Simulation summary

- cubic GaAs, tungsten at an interstitial site (Wᵢ), charge +3, spin 3/2, about Td symmetry, nucleus: As with 4 Ga at 2.44 to 2.45 Å, 8.52 Å from the atom with the most spin, mean of 12 alike: DD-PBE0 on HSE06 geometries (remark: the isotropic part lacks core polarization) Fermi contact hyperfine constant of ⁷⁵As 1.00 MHz, ⁷⁵As anisotropic hyperfine constant b (A∥ = a + 2b) 0.34 MHz